Computed values

MoNbW2C2 in Pm was studied in r²SCAN, where its avg. NN distance at the Mo site (3 neighbors) equals 2.124 angstrom.